Relaxed structures from a DFT study of one CH4 molecule on free-standing monolayer 1H-MoS2 with a hole of one ring (three Mo and three S columns)

They can include metastable forms, forms that only their symmetry keeps from distorting, and reference structures, such as a clean host or a free molecule. Many lattices were held, and may come from another functional. Learned potentials proposed many of the starting structures, and made any amorphous part.

A sheet (1 C, 4 H, 24 Mo and 48 S atoms), relaxed in r2SCAN+rVV10:
77
Lattice="14.2902 8.2505 0 -14.2902 8.2505 0 0 0 17" pbc="T T F"
S -3.15 3.601 6.946
S 3.149 3.593 6.95
S -4.765 6.405 6.943
S 4.767 6.406 6.944
S -9.589 9.171 6.942
S -6.356 9.169 6.943
S -3.168 9.164 6.943
S 3.169 9.165 6.945
S 6.359 9.168 6.946
S 9.602 9.173 6.949
S -1.549 11.964 6.946
S 1.543 11.97 6.949
S -0.002 3.482 6.983
S -7.979 6.43 6.952
S -1.582 6.368 6.952
S 1.584 6.366 6.953
S 7.986 6.433 6.955
S 0.003 9.157 6.951
S -7.934 11.918 6.95
S -4.729 11.939 6.951
S 4.727 11.94 6.953
S 7.935 11.914 6.951
S -3.008 14.752 6.986
S 3.015 14.756 6.982
H -0.03 0.025 7.209
C -0.02 0.058 8.296
Mo -3.153 1.824 8.5
Mo -1.557 4.491 8.5
Mo 1.549 4.487 8.5
Mo -4.749 4.57 8.501
Mo 4.748 4.57 8.5
Mo -9.62 7.348 8.498
Mo -6.362 7.331 8.5
Mo -3.171 7.319 8.5
Mo 0.002 7.305 8.501
Mo 3.173 7.318 8.501
Mo 6.365 7.331 8.501
Mo 9.632 7.347 8.501
Mo -11.124 10.057 8.497
Mo -7.954 10.072 8.499
Mo -4.756 10.088 8.5
Mo -1.588 10.095 8.5
Mo 1.589 10.098 8.501
Mo 4.757 10.088 8.502
Mo 7.959 10.07 8.501
Mo -6.33 12.841 8.501
Mo -0.008 12.85 8.498
Mo 6.331 12.84 8.501
Mo -3.119 12.902 8.5
Mo 3.117 12.911 8.5
H -0.536 0.957 8.665
H -13.277 8.336 8.674
H -0.511 15.673 8.722
S -0.002 3.479 10.016
S 3.149 3.59 10.048
S -7.981 6.432 10.048
S -1.582 6.367 10.049
S 1.584 6.365 10.048
S 7.987 6.433 10.047
S 0.002 9.157 10.05
S -7.934 11.917 10.049
S -4.728 11.939 10.05
S 4.726 11.941 10.049
S -3.008 14.751 10.017
S 3.01 14.761 10.012
S -3.15 3.602 10.054
S -4.766 6.405 10.057
S 4.767 6.404 10.058
S -9.59 9.171 10.054
S -6.356 9.169 10.056
S -3.167 9.164 10.057
S 3.168 9.164 10.058
S 6.359 9.168 10.058
S 9.603 9.174 10.053
S 7.935 11.915 10.051
S -1.547 11.965 10.052
S 1.542 11.972 10.05

A sheet (1 C, 4 H, 24 Mo and 48 S atoms), relaxed in r2SCAN+rVV10:
77
Lattice="14.2902 8.2505 0 -14.2902 8.2505 0 0 0 17" pbc="T T F"
S -3.151 3.619 6.939
S 3.149 3.618 6.94
S -6.353 3.674 6.949
S 6.353 3.674 6.949
S -7.95 6.436 6.947
S -4.757 6.415 6.942
S 4.757 6.414 6.942
S 7.949 6.436 6.946
S -6.349 9.181 6.94
S -3.166 9.169 6.944
S 3.166 9.169 6.943
S 6.349 9.18 6.939
S -1.553 11.969 6.945
S 1.552 11.968 6.944
S -0.001 3.456 6.989
S -1.579 6.369 6.952
S 1.578 6.368 6.951
S -11.199 6.511 6.968
S 11.196 6.509 6.965
S -9.586 9.187 6.955
S 0 9.16 6.951
S 9.586 9.187 6.954
S -4.73 11.949 6.953
S 4.729 11.949 6.953
H 0.024 14.768 7.515
H -0.936 15.926 8.446
Mo -3.165 1.859 8.5
Mo 3.164 1.857 8.5
Mo -1.548 4.489 8.5
Mo 1.547 4.489 8.5
Mo -7.949 4.603 8.499
Mo -4.747 4.582 8.5
Mo 4.746 4.581 8.5
Mo 7.948 4.603 8.5
Mo -9.584 7.336 8.499
Mo -6.348 7.345 8.5
Mo -3.166 7.324 8.5
Mo 0 7.309 8.5
Mo 3.165 7.323 8.5
Mo 6.348 7.344 8.5
Mo 9.584 7.335 8.498
Mo -7.942 10.082 8.501
Mo -4.755 10.096 8.5
Mo -1.586 10.103 8.499
Mo 1.586 10.103 8.499
Mo 4.755 10.096 8.499
Mo 7.942 10.082 8.5
Mo 0 12.849 8.495
Mo -3.117 12.915 8.496
Mo 3.116 12.915 8.497
C -0.006 15.358 8.461
H 0.897 15.971 8.454
H 0.013 14.802 9.428
S -0.001 3.454 10.009
S -1.579 6.369 10.048
S 1.578 6.369 10.048
S -11.207 6.515 10.022
S 11.206 6.514 10.021
S -9.587 9.185 10.045
S 0 9.162 10.047
S 9.587 9.186 10.044
S -4.727 11.951 10.044
S -1.551 11.972 10.048
S 1.551 11.972 10.049
S 4.726 11.951 10.044
S -3.151 3.619 10.06
S 3.15 3.618 10.061
S -6.355 3.674 10.05
S 6.354 3.674 10.051
S -7.952 6.436 10.053
S -4.758 6.415 10.058
S 4.757 6.414 10.058
S 7.952 6.436 10.052
S -6.349 9.181 10.061
S -3.165 9.17 10.055
S 3.165 9.17 10.055
S 6.349 9.181 10.06
